Simulation summary

The reaction CH3S* + H2 → MeSH + H* at a full inhibitor layer of methanethiol (bound by MeSH → CH3S* + ½ H2; 6.2 per nm²) on clean TiN(100) (1.78 nm² cell, gas at 10 Pa) was studied in transition-state theory on r2SCAN+rVV10 (remark: this method missed its lab check on layers' densities and losses), where its Arrhenius activation energy for reaction from the adsorbed state (250 °C) equals 0.86 eV, its base-10 logarithm of the Arrhenius A factor for reaction from the adsorbed precursor state in s⁻¹ at 250 °C equals 12.8, its log10 of the rate constant from the adsorbed state in s⁻¹ at 250 °C equals 4.5, its base-10 logarithm of the reverse rate coefficient in s⁻¹ at 250 °C equals 10.7, its Ea,des of the gaseous product at 250 °C (Arrhenius) equals 0.85 eV and its lg(A/s⁻¹), desorption of the gaseous product, T = 250 °C equals 16.9.

Within transition-state theory on HSE06-D3(BJ)//r2SCAN+rVV10, the reaction [C2H3O2]* + RuCpEt(CO)2 → [C2H3O2]Ru(C5H5)Et(CO)* + CO (RuCpEt(CO)2 = dicarbonyl(cyclopentadienyl)(ethyl)ruthenium) at a full inhibitor layer of acetic acid (bound by AcOH + OH* → C2H3O2* + H2O; 3.4 per nm²) on amorphous SiO2 film surface with an areal OH density of 4.1/nm² (1.45 nm² cell, gas at 10 Pa) (remark: not checked against measurements; an unconfirmed saddle; one patch of a glass that a learned potential made; the slab has a lower form; with estimated vibrations) is found to have a log10 of the net rate per site in s⁻¹ at 150 °C, for this reaction in the absence of competing ones of -23.8, a log10 of the net rate per site in s⁻¹ at 250 °C, for this reaction in the absence of competing ones of -19.5 and a log10 of the net rate per site in s⁻¹ at 350 °C, for this reaction in the absence of competing ones of -16.5.

MoF6 adsorbed on a full inhibitor layer of bis(dimethylamino)dimethylsilane (bound by SiMe2(NMe2)2 → SiC6H17N2* + ½ H2; 2.0 per nm²), less one molecule per cell, on bare Mo(110) surface (1.54 nm² cell) was studied in rev-vdW-DF2//r2SCAN+rVV10 (remark: not checked against measurements), where its ΔE_ads for the molecularly adsorbed state (negative = stable) equals -4.27 eV.

Dimethylbis(methylcyclopentadienyl)hafnium adsorbed on a full inhibitor layer of acetic acid (bound by AcOH → C2H3O2* + ½ H2; 7.4 per nm²) on bare W(110) surface (1.48 nm² cell) was studied in transition-state theory on optB88-vdW//r2SCAN+rVV10 (remark: not checked against measurements; its electronic state is in doubt; with estimated vibrations), where its decadic logarithm of the molecular desorption rate constant in s⁻¹ at 150 °C equals 12.3.